compound & symmetry & method & energy of formation [eV/atom] \\
\hline
Mn₅Ni & P-62m & PBEsol & -0.05 \\